DFT results

Calculations on the (100) surface of WTi3C4 (I4/mmm) (6.4 Å film) with DFT (r2SCAN) yield a surface energy σ of 1.61 J/m².
Calculations on the F₆NaPdTl₂(1 0 0) surface (I4/mmm, #139) (film thickness 5.9 Å) with r2SCAN+SOC (remark: doubtful: it includes the strain energy of another functional's geometry) yield a surface energy σ of 0.34 J/m².
With DFT (r2SCAN), we obtain for the strontium selenate(1 0 0) surface (Cmcm, #63) (film thickness 11.2 Å) a surface energy σ of 0.31 J/m².
Calculations on the AuGeLa₂(1 1 0) surface (Fm3̄m, #225) (film thickness 7.9 Å) with optPBE-vdW (remark: doubtful: it includes the strain energy of another functional's geometry) yield a surface energy σ of 0.84 J/m².
Calculations on the (110) surface of Y3Ru2Zn (P4/mmm) (9.6 Å film) with PET-MAD-S 1.6 (machine-learned potential) yield a surface energy σ of 1.49 J/m².
Calculations on the PbSSeSn(112̄0) surface (R3m, #160) (film thickness 4.2 Å) with MACE-MPA-0 (machine-learned potential) (remark: doubtful: the cells may differ in a second way, such as a distortion that only some of them made, so their differences needn't come from the stated change) yield a surface energy σ of 0.12 J/m².
With hybrid DFT (HSE06), we obtain for the B₂Ir₂Y(0 1 0) surface (Fddd, #70) (film thickness 4.6 Å) (remark: doubtful: it includes the strain energy of another functional's geometry) a surface energy σ of 2.06 J/m².
With DFT (PBEsol), we obtain for the CaSn₂Te₃(112̄0) surface (P3̄m1, #164) (film thickness 8.9 Å) a surface energy σ of 0.39 J/m².
Calculations on the (110) surface of FeCo2Ni2 (I4mm) (3.5 Å film) with PET-OMat-S (machine-learned potential) yield a surface energy σ of 2.45 J/m².
Calculations on the Cd₂HgMgTe₄(112̄0) surface (R3m, #160) (film thickness 11.5 Å) with r2SCAN+D3(BJ)-ATM (remark: doubtful: it includes the strain energy of another functional's geometry) yield a surface energy σ of 0.35 J/m².
Calculations on the molybdenum dioxide(1 1 1) surface (Fm3̄m, #225) (film thickness 8.5 Å) with DFT (PBEsol) (remark: doubtful: two programs disagree under PBEsol) yield a surface energy σ of 1.20 J/m².
With MACE-MPA-0 (machine-learned potential), we obtain for the (11-20) surface of Fe2CoNi (R3m) (4.9 Å film) (remark: doubtful: the cells may differ in a second way, such as a distortion that only some of them made, so their differences needn't come from the stated change) a surface energy σ of 2.33 J/m².
With r2SCAN+D4, we obtain for the AsIn₄P₃(112̄0) surface (R3m, #160) (film thickness 6.3 Å) (remark: doubtful: it includes the strain energy of another functional's geometry) a surface energy σ of 0.81 J/m².
Calculations on the GeSe₆Sn₅(0 1 0) surface (C2/m, #12) (film thickness 6.2 Å) with DFT (r2SCAN) yield a surface energy σ of 0.47 J/m².
Calculations on the (10-10) surface of Sc3RhAl3Si2 (P-62m) (17.1 Å film) with vdW-DF3-opt2 (remark: doubtful: it includes the strain energy of another functional's geometry) yield a surface energy σ of 1.69 J/m².
Calculations on the (11-20) surface of Ag3Cu4 (R-3m) (6.8 Å film) with r2SCAN+SOC (remark: doubtful: it includes the strain energy of another functional's geometry) yield a surface energy σ of 1.20 J/m².
Calculations on the Sn₂V(1 0 1) surface (I4/mcm, #140) (film thickness 10.3 Å) with hybrid DFT (HSE06) (remark: doubtful: it includes the strain energy of another functional's geometry) yield a surface energy σ of 0.98 J/m².
Calculations on the (001) surface of VRh (P2/m) (19.5 Å film) with DFT (r2SCAN) yield a surface energy σ of 2.60 J/m².
Calculations on the AuHf₂Ta(1 1 0) surface (P4/mmm, #123) (film thickness 11.8 Å) with DFT (PBEsol) yield a surface energy σ of 2.03 J/m².
With hybrid DFT (HSE06), we obtain for the Ba₆InMg₂(0 1 0) surface (Fmmm, #69) (film thickness 14.9 Å) (remark: doubtful: it includes the strain energy of another functional's geometry) a surface energy σ of 0.24 J/m².
With DFT (PBEsol), we obtain for the La₃P₂Pt₃(0 1 0) surface (Cmcm, #63) (film thickness 11.0 Å) a surface energy σ of 1.06 J/m².
Calculations on the double perovskite La₂LiO₆Sb(0 1 0) surface (film thickness 8.6 Å) with vdW-DF-cx (remark: doubtful: it includes the strain energy of another functional's geometry) yield a surface energy σ of 1.50 J/m².
Calculations on the (010) surface of NbCuSn (Pnma) (7.8 Å film) with optB88-vdW (remark: doubtful: it includes the strain energy of another functional's geometry) yield a surface energy σ of 1.76 J/m².
Calculations on the Cu₄Ni₄Pt(1 0 0) surface (I4/mmm, #139) (film thickness 11.4 Å) with DFT (PBEsol) (remark: doubtful: a missing or small moment may come from starting with too little spin, or none) yield a surface energy σ of 2.42 J/m².